missing O atom near the interface of amorphous La2O3 with amorphous SiO2, 5.9 Å into the amorphous SiO2 from interface 1, total charge 0, reaction: Si-Si + HF → Si-F + H-Si | HISS (remark: one path at one site in one model; an end point may not be fully relaxed; not checked against measurements) | energy change from the isolated neutral site and gaseous HF to the initial state: -0.15 eV | transition-state energy, ETS, with the bare neutral site and HF in the gas phase as the energy zero: 0.98 eV | relative energy of the final state (zero: separated neutral site and HF gas molecule): -1.98 eV
pristine Ta(110), W atom (in ClW; bonded to Cl, and to 4 Ta of the surface) of reacted WCl5 (split into ClW (on Ta) and 4 × Cl (on Ta)), coverage = 0.81/nm2 | r2SCAN ΔSCF on r2SCAN+rVV10 geometries (remark: its lab check passed, but had no case like this; its calibration, in a metal, may not carry over; other products may be lower; less sure for a transition metal in a compound) | W 4f7/2 binding energy (referenced to the Fermi level, calibrated to one measured line): 30.46 eV
tetragonal P42/nmc Hf0.5Zr0.5O2 co-doped with Sc on 6.25% of cation sites and Cl on 3.12% of anion sites, σ = 0, single SQS configuration, Hf15Zr15Sc2O62Cl2 | DFT (r2SCAN) (remark: not checked against measurements; the tetragonal cell is distorted, and is tetragonal only on average) | shortest lattice parameter of the pseudocubic cell: 5.123 angstrom | middle pseudocubic lattice parameter: 5.137 angstrom | largest of the three pseudocubic cell lengths: 5.268 angstrom
HZO (P2_1), point defect N_i, ordered compound, μi set to the pure elements | hybrid DFT (HSE06) (remark: a lower state may be missing; not checked against measurements) | most stable charge state with the Fermi level at midgap: -1 e
cobalt (Fm-3m), (132) facet, unreconstructed (111) vicinal | RPBE on rescaled PBEsol geometries (remark: not checked against measurements) | surface energy σ: 2.2 J/m2; vs experiment: Co (Fm-3m): mean surface energy = 2.282 J/m² (high temperature, near melting point)
m-hafnium oxide, point defect Pd_Hf, charge -1, spin 1/2, about C1 symmetry, nucleus: O with 1 Pd at 1.97 Å and 2 Hf at 2.02 to 2.11 Å, 1.97 Å from the atom with the most spin | PBEsol on HSE06 geometries | a_iso(¹⁷O): -13.9 MHz | ¹⁷O anisotropic HFCC A_aniso (A∥ = A_iso + 2A_aniso): -4.58 MHz | ¹⁷O nuclear quadrupole coupling e²Qq/h: -5.84 MHz | net spin within the atom's Voronoi cell: 0.026 electrons
In-Ga-O in the amorphous phase (In:Ga at. ratio 1:2), O atom (bonded to 3 Ga; 3.01 Å from the defect) at an O vacancy holding two H (charge +2; as one H on metal and a hydroxyl; the missing O was bonded to 2 In and 1 Ga; nearest metals Ga at 1.9 Å, In at 2.3 Å, In at 2.4 Å, In at 3.4 Å and Ga at 3.5 Å) | LAK on r2SCAN geometries (remark: such values missed their lab check; a learned potential made the glass; includes a lasting rearrangement of the glass) | C_Q (e²qQ/h) of ¹⁷O: 4.66 MHz
SH/H-terminated Ge(100)-(2×1) (one of each per dimer, all SH on the same side of the dimer row), In atom (in C2H6In; bonded to 2 C, and to 2 S of the surface) of the adsorbed product of the step S-H* + InMe3 → S-InMe2* + CH4, coverage = 0.78/nm2 | HSE06 ΔSCF on r2SCAN+rVV10 geometries (remark: its lab check passed, but had no case like this; its calibration, in a metal, may not carry over; the product may have lower forms) | In 3d5/2 binding energy (referenced to the vacuum level of the adsorbate-free surface, calibrated to one measured line): 449.32 eV
pristine Cu(111), surface Cu atom (bonded to H and 9 Cu, and to Si of the adsorbate; 0.1 Å above the adsorbate-free surface's top heavy atom; one of 2 alike) beside intact adsorbed SiH2Me2, coverage = 1.14/nm2 | r2SCAN ΔSCF on r2SCAN+rVV10 geometries (remark: its lab check passed, but had no case like this) | Cu 2p3/2 binding energy (referenced to the Fermi level, calibrated to one measured line): 933.33 eV | Cu 2p3/2 core-level shift with respect to the substrate line: 0.53 eV | initial-state Cu 2p3/2 chemical shift referenced to the substrate signal: 0.75 eV | final-state (screening) contribution to the Cu 2p3/2 binding energy shift from the substrate line: -0.22 eV
pristine Ir(111), C atom (bonded to 3 H and C; C-C 1.51 Å; one of 2 alike) of intact adsorbed Ir(acac)3, coverage = 0.63/nm2 | r2SCAN on r2SCAN+rVV10 geometries | ground-state Bader charge of C: -0.01 e | Bader charge of C with the core hole (hole charge included): -1.11 e | Bader electrons gained by the adsorbate upon core-hole creation (overestimates the charge transfer): 0.65
aluminum nitride, Zr_Al-Ge_Al complex, most stable geometry for each charge state | hybrid DFT (HSE06) (remark: not checked against measurements) | relaxation volume in charge state 0: 14.9 Å3 | strain derivative of the formation energy in charge state 0 under tensile biaxial strain in the (001) plane: -252 meV/% | rate of change of the formation energy with uniaxial-stress tensile strain along [100], q = 0, lowest value over orientations: -104 meV/% | highest slope of formation energy vs. tensile strain among defect orientations, uniaxial stress along [100], charge 0: -82 meV/%
zincblende SiGe, P_Si-P_Ge complex, an ordered alloy, charge +1, spin 1/2, about C3v symmetry, nucleus: Si with 4 Ge at 2.40 Å, 7.95 Å from the atom with the most spin, mean of 3 alike | hybrid DFT (HSE06) (remark: the isotropic part lacks core polarization) | ²⁹Si HFC Axx (principal value of smallest magnitude): -16.7 MHz | ²⁹Si A-tensor principal component of second-largest magnitude: -17.1 MHz | largest-magnitude principal value of the ²⁹Si hyperfine tensor: -21.0 MHz
amorphous mixed oxide of indium, gallium and zinc in the atomic proportions 5:1:6, In atom (bonded to 5 O at 2.06 to 2.23 Å), melt-quench model no. 7, without defects | DFT (r2SCAN) (remark: such values missed their lab check, which had only other elements; a learned potential made the glass) | ¹¹⁵In NMR quadrupolar coupling parameter C_Q: -143 MHz | quadrupole asymmetry parameter η: 0.59
Al(N(CH3)2)F* → Al(N(CH3)2)* + F* on the Al/Ru-terminated RuAl(110) surface | rev-vdW-DF2 | Al-F separation at the saddle point for the dissociating bond: 2.88 angstrom | rigid-slab imaginary frequency at the first-order saddle point, given as a positive number: 32 cm-1 | net Bader charge of the adsorbate at the transition state: 0.22 e | zero-point energy correction to the forward activation energy: -0.05 eV
dication [Sn(C2H8N2)(C2H9N2)(OH)]²⁺ in water, distorted seesaw, singlet, ligand bound by 3 amine N, protonated at amine N; ligand, in any protonation state: ethylenediamine | B3LYP-D4/C-PCM with no outer waters | harmonic wavenumber of the highest-frequency mode: 3796 cm-1
ruthenium (P6_3/mmc), suspended (0001)-oriented film, 2.99 nm in thickness,, 14 layers of atoms, upper face decorated with ordered fluorine adatoms (7.9 nm⁻²), J ∥ [1-100], T = 300 K | RPBE on rescaled r2SCAN geometries (remark: not checked against measurements) | conductance per unit width in the ballistic limit (Fermi energy shifted by -0.2 eV): 50.7 G₀/nm | conductance per unit width in the ballistic limit (Fermi energy shifted by -0.1 eV): 51.3 G₀/nm | conductance per unit width in the ballistic limit (Fermi energy shifted by +0.1 eV): 52.9 G₀/nm | conductance per unit width in the ballistic limit (Fermi energy shifted by +0.2 eV): 53.0 G₀/nm